Calculated properties

We ran r2SCAN+rVV10 on tetragonal Nb9O25As (I-4) and found that its magnetic moment is 0.00 μB/atom.

When cubic Fe3Sc2Si3 (Im-3m) is calculated with DFT-r2SCAN, the magnetic moment is 0.68 μB/atom.

When monoclinic Ti5C2S (P2_1/c) is calculated with DFT-r2SCAN, the magnetic moment is 0.00 μB/atom.

When triclinic MoRuPdO6 (P1) is calculated with DFT-r2SCAN, the magnetic moment is 0.00 μB/atom.

We ran vdW-DF3-opt2 on rhombohedral MoLiO3 (R3c) and found that its magnetic moment is 0.00 μB/atom.

We ran r2SCAN+rVV10 on trigonal TiGeMoS4 (P3m1) (remark: the magnetic order is undecided) and found that its magnetic moment is 0.09 μB/atom.

We ran r2SCAN+rVV10 on tetragonal Bi3InMnSc (P4/nmm) and found that its magnetic moment is 0.00 μB/atom.

When orthorhombic Be2CdO3 (Cmc2_1) is calculated with DFT-r2SCAN, the magnetic moment is 0.00 μB/atom.

When GeWO4 (Pnna) is calculated with B3LYP, the magnetic moment is 0.00 μB/atom.

When triclinic UAgSmO5 (P-1) is calculated with r2SCAN+rVV10 (remark: 4f moments left out), the magnetic moment is 0.00 μB/atom.

When Sn2Ge (Cc) is calculated with DFT-r2SCAN, the magnetic moment is 0.00 μB/atom.

We ran DFT-r2SCAN on orthorhombic Bi3RhCa3 (Pnma) and found that its magnetic moment is 0.00 μB/atom.

We ran r2SCAN+rVV10 on monoclinic SnLu2O4 (P2/c) and found that its magnetic moment is 0.00 μB/atom.

When monoclinic Rh2ZnSiS6 (Cm) is calculated with r2SCAN+rVV10, the magnetic moment is 0.00 μB/atom.

When CoNiAs (Amm2) is calculated with DFT-r2SCAN, the magnetic moment is 0.00 μB/atom.

When orthorhombic CoVNb (Imma) is calculated with DFT-PBEsol, the magnetic moment is 0.00 μB/atom.

We ran r2SCAN+rVV10 on triclinic Au3RuP3 (P1) and found that its magnetic moment is 0.00 μB/atom.

We ran r2SCAN+rVV10 on trigonal Ga2CoS4 (P-3m1) (remark: the magnetic order is undecided) and found that its magnetic moment is 0.00 μB/atom.

We ran r2SCAN+U+rVV10 on tetragonal VSe2O6 (P4cc) (remark: the magnetic order is undecided) and found that its magnetic moment is 0.06 μB/atom.

We ran DFT-HSE06 on triclinic Zr7O8N4 (P1) and found that its magnetic moment is 0.00 μB/atom.

When tetragonal VHf2O6 (P4_2/mnm) is calculated with r2SCAN+U (remark: the magnetic order is undecided), the magnetic moment is 0.11 μB/atom.

When monoclinic Tl4O4C (P2_1/m) is calculated with DFT-r2SCAN, the magnetic moment is 0.00 μB/atom.

We ran DFT-r2SCAN on tetragonal InWBa3P4 (I4/mcm) and found that its magnetic moment is 0.09 μB/atom.

We ran DFT-r2SCAN on orthorhombic PtYB (Pbca) and found that its magnetic moment is 0.00 μB/atom.